Calculated properties

Bi3InS6 (R-3m), R-3m order with 17% unlike pairs by r²SCAN+D3(BJ) => reciprocal of the direction-averaged inverse hole effective mass 0.658 m₀, energy per atom referenced to the R3m atomic arrangement 0.518 meV/atom
barium hexafluoronickelate(IV) (R-3m), +3% biaxial strain in the (0001) plane by r²SCAN-L => reciprocal of the direction-averaged inverse hole effective mass 5.587 m₀, E_strain 6.513 meV/atom, average of the two in-plane principal stresses (tension taken as positive) 2.852 GPa